Computed values

1. N1 Ti4 (space group Pm-3m): DFT-r2SCAN cell parameter a 4.158 angstrom
2. Mo2 S10 Ta2 W1 (space group Cm): r2SCAN+D3(BJ) cell parameter a 12.23 angstrom, b-axis lattice constant 3.242 angstrom, unit-cell edge length c 14.43 angstrom, ρ 6.386 g cm⁻³, nearest-neighbor distance averaged over all atoms 2.413 angstrom, conventional unit cell angle β 105.9 °